First-principles data

SiSiSi/Mo(110) adsorption system by rev-vdW-DF2 => Bader charge on the adsorbate (net) -0.68 e, ΔΦ upon adsorption (1 adsorbate per 1.12 nm²) 0.09 eV, highest-frequency harmonic mode of the adsorbate 329 1/cm
Al(CH3)3(ads) on RuAl(100) (Al-term., 6.5 CH3/nm² preadsorbed), slab cell with a surface area of 1.07 nm² by rev-vdW-DF2 => Bader charge on the adsorbate (net) 0.00 e, adsorption-induced work function change -0.61 eV, highest-frequency harmonic mode of the adsorbate 3050 1/cm
CF3C(O)O/Ru(0001) adsorption system by rev-vdW-DF2 => Bader charge on the adsorbate (net) -0.64 e, ΔΦ upon adsorption (1 adsorbate per 1.02 nm²) 0.31 eV, highest-frequency harmonic mode of the adsorbate 1534 1/cm
HCOOH(ads) on β-Si3N4(0001), surface termination 6.0 OH/nm² + 6.0 NH/nm², associative (non-dissociative) adsorption at 0.67 nm⁻² by r2SCAN+rVV10 (remark: the surface is metastable, as it has a lower form) => Bader charge on the adsorbate (net, positive for electron loss) -0.01 e, vacuum energy level shift on adsorption -0.29 eV